Calculated properties

crystal & space group & system & functional & remark & result \\
\hline
MnCo4Pd & No. 10 & - & PBEsol & - & net magnetization 1.7 μB/atom \\
SrMg2As2 & No. 164 & (10-11) slab, slab thickness = 16.9 Å & PBEsol & - & theoretical minimum vertical band gap 1.490 eV \\
BaAuSn & No. 187 & (11-20) slab, slab thickness = 9.8 Å & PBEsol & - & electronic density of states near the Fermi level (within about 0.2 eV) 0.590 states/eV per atom \\
Mg4Au2In & No. 166 & v_Mg⁰ (10-fold site), relative to the pure elements, supercell of 28 atoms & PBEsol & - & E_form 0.6 eV \\
Cd2CuP2O8 & No. 2 & (001) slab, slab thickness = 6.5 Å & TM & - & E_vac − E_VBM 6.5 eV \\
Ga2Al3PAs4 & No. 160 & - & SCAN+rVV10 & - & electron effective mass 0.14 mₑ \\
Fe3Ni5 & No. 160 & (11-20) slab, slab thickness = 6.2 Å & PBEsol & - & γ_surf 2.7 J m⁻² \\
kyanite (Al2SiO5) & - & Pt_Al (site 4 of 4), 1 out of 8 & r2SCAN & - & total spin moment ms of the cell 1 Bohr magnetons; largest single-site spin moment (m_max) 0.577 Bohr magnetons \\
Nb2CSb & No. 166 & (11-20) slab, slab thickness = 6.5 Å & HSE12s & - & electron work function 4.1 eV \\
Ca2Pd2Si & No. 43 & - & HSE12s & - & electronic density of states near the Fermi level (within about 0.4 eV) 0.279 states/eV per atom \\
In2TeS4 & No. 87 & v_Te⁰, 28 atoms per supercell & PBEsol & doubtful: the moment doesn't fit the electron count, so bands are partly filled on this k-mesh & total spin moment ms of the cell 1.815 Bohr magnetons; largest single-site spin moment (m_max) 0.187 Bohr magnetons \\
CaHgBr2 & No. 166 & (11-20) slab, slab thickness = 6.2 Å & PBEsol & - & EA 2.3 eV \\